With LC-ωPBE-D3(BJ)/SMD//B3LYP-D4, we obtain for the cluster-model (Si10, H-capped, (100)-like) edge SiHF-Si bond under oxidation by peracetic acid (PAA) with HF in aqueous solution (nonconcerted oxidation, 3 additional explicit H₂O, 1 M preformed etchant complex) (remark: this method missed its lab check; in ωB97M-V/SMD it lies below a neighboring minimum, so is no barrier from that side) a free energy of TS1 (Si–O formation with H transfer) relative to the isolated reactants at 25 °C of 41.7 kJ mol⁻¹. Calculations on an O atom (neighbours Ga at 1.83 Å (which has 4 O), Zn at 1.92 Å (3 O), Zn at 2.03 Å (4 O); 2.67 Å from the defect) at an O vacancy holding one H (charge -1; as H on metal; the missing O was bonded to 1 Ga and 3 Zn; nearest metals Zn at 1.3 Å, Ga at 1.7 Å, Zn at 2.0 Å, Zn at 2.1 Å and Zn at 3.2 Å) in amorphous Ga-Zn-O with Ga:Zn = 1:2 with LAK on r2SCAN geometries (remark: such values missed their lab check; a learned potential made the glass; it may ionize in a larger cell; metals trap two of the electrons, and in HSE06 such forms are almost never as stable as charge +1) yield a ¹⁷O C_Q of 4.09 MHz and an asymmetry parameter η of the electric field gradient tensor of 0.23. Calculations on V_Ga near the HfO₂/GaN(0001) interface (d = 1.6 Å from interface 2 into GaN, (0001̄) N-face of GaN abutting HfO₂, NN: 4 N) with HSE06 hybrid DFT (remark: one site in one model) yield a total spin magnetisation in charge state +1 of 0.00 μ_B and a minimum N–N distance across the vacancy (q = +1) of 1.23 angstrom. With DFT-LDA, we obtain for tetragonal P42/nmc Hf₀.₅Zr₀.₅O₂ co-doped with Ta on 12.5% of cation sites and N on 6.25% of anion sites (zero stress, one Hf₁₄Zr₁₄Ta₄O₆₀N₄ special quasirandom structure (SQS)) (remark: the same calculation in r2SCAN+rVV10 missed its lab check; the tetragonal cell is distorted, and is tetragonal only on average) an εr^S (static, mean) of 46.9, a minimum principal static dielectric constant (clamped, constant strain) of 21.9, an intermediate principal static κ at fixed strain of 46.0 and a highest principal static k value at fixed strain of 72.9.